formula	symmetry	functional	remark	result
Cd₂HgMg₃Te₆	P3m1, No. 156	MVS	-	hole mass (harmonic mean over directions) 0.438 m_e
Na₃NbS₂Se₂	Fmm2, No. 42	DFT-PBEsol	-	hole mass (harmonic mean over directions) 0.705 m_e; shear modulus (Hill average) 8.41 GPa; Young's modulus (Hill average) 22.48 GPa; Poisson's ratio (Hill average) 0.337; longitudinal speed of sound in a polycrystal 3.189 km/s
Cs2NaInBr2Cl4	I4/mmm	r²SCAN+D3(BJ)	doubtful	hole mass (harmonic mean over directions) 1.401 m_e
Ag₃Na₃Sb₂	R-3m, No. 166	DFT-r2SCAN	-	hole mass (harmonic mean over directions) 0.287 m_e
Bi₆Mg₄O₁₃	Amm2, No. 38	DFT (LDA)	doubtful	hole mass (harmonic mean over directions) 2.140 m_e
tin nitride	Pnma, No. 62	DFT-r2SCAN	doubtful	hole mass (harmonic mean over directions) 1.082 m_e
AlGaInN₃	Cm, No. 8	DFT-r2SCAN	doubtful	hole mass (harmonic mean over directions) 0.465 m_e
ZrIrP	F-43m	MN15-L	-	hole mass (harmonic mean over directions) 0.331 m_e
Br₄Cl₂Rb₂Ti	C2/m, No. 12	DFT-PBEsol	doubtful	hole mass (harmonic mean over directions) 1.718 m_e
AlCdCuS₃	Cm, No. 8	DFT-PBEsol	doubtful	hole mass (harmonic mean over directions) 0.445 m_e
BrMg₂N	R-3m, No. 166	GLLB-SC	-	hole mass (harmonic mean over directions) 0.689 m_e
Al₃In₂P₅	I-4m2, No. 119	EV93	-	hole mass (harmonic mean over directions) 0.337 m_e
CaBi2ZrO6	R-3	DFT-r2SCAN	doubtful	hole mass (harmonic mean over directions) 1.425 m_e
BiMg₂Rb₂Sb	P4mm, No. 99	optPBE-vdW	-	hole mass (harmonic mean over directions) 0.469 m_e
CoNbSi	F-43m, No. 216	DFT-PBEsol	-	hole mass (harmonic mean over directions) 0.545 m_e; shear modulus (Hill average) 114.1 GPa; Young's modulus (Hill average) 289.7 GPa; elastic constant C11 363.2 GPa; elastic constant C12 132.9 GPa
MgSe₄Tl₂	R-3m, No. 166	r²SCAN+D3(BJ)	doubtful: the gap is so narrow that the bands may be inverted	hole mass (harmonic mean over directions) 1.146 m_e
La₄S₃Sb₂	P-3m1, No. 164	DFT (LDA)	-	hole mass (harmonic mean over directions) 0.451 m_e
Br₂CdClRb	P2₁/m, No. 11	DFT-PBEsol	doubtful	hole mass (harmonic mean over directions) 3.401 m_e
KNaO₆Zr₂	Cm, No. 8	DFT-HSE06	doubtful	hole mass (harmonic mean over directions) 6.122 m_e
C₄CdN₈Zn₃	R-3m, No. 166	AM05	-	hole mass (harmonic mean over directions) 0.769 m_e
Br₄KNaTl₂	Cmmm, No. 65	MS1	doubtful	hole mass (harmonic mean over directions) 0.395 m_e
CaMg2In2N4	Cm	DFT-PBEsol	doubtful	hole mass (harmonic mean over directions) 0.476 m_e
Sr6HfO8	Fm-3m	OFR2	doubtful	hole mass (harmonic mean over directions) 1.326 m_e
CsLaO₈Te₂	P-3m1, No. 164	DFT-r2SCAN	doubtful	hole mass (harmonic mean over directions) 2.716 m_e
Bi₂NbO₁₀Ta	Amm2, No. 38	N12	doubtful	hole mass (harmonic mean over directions) 4.947 m_e
Nb₂S₅	P2₁/m, No. 11	r²SCAN+D3(BJ)	doubtful	hole mass (harmonic mean over directions) 0.554 m_e
K2InH5	P4/mmm	DFT-r2SCAN	-	hole mass (harmonic mean over directions) 0.765 m_e
CaTe₄Zn₃	Pm, No. 6	DFT-PBEsol	doubtful	hole mass (harmonic mean over directions) 0.308 m_e
LiMgO₂Rb	C2/m, No. 12	vdW-DF-cx	doubtful	hole mass (harmonic mean over directions) 3.229 m_e
HgMgSe₄Zn₂	P3m1, No. 156	BEEF-vdW	-	hole mass (harmonic mean over directions) 0.188 m_e; shear modulus (Hill average) 17.86 GPa; Young's modulus (Hill average) 47.39 GPa; elastic constant C11 69.11 GPa; elastic constant C12 34.89 GPa
K2RbYI6	R3	DFT-r2SCAN	doubtful	hole mass (harmonic mean over directions) 1.361 m_e
NaZrPO5	C2/c	DFT (LDA)	doubtful	hole mass (harmonic mean over directions) 0.871 m_e